Q: What does r2SCAN give for a neutral O vacancy in AgCdSb2O7 in Imma?
A: The total magnetic moment change ΔM upon vacancy formation is 0.45 μ_B.

Q: What does r2SCAN give for V_O[0] in monoclinic LaNbO4?
A: The total magnetic moment change ΔM upon vacancy formation is 0.00 μ_B.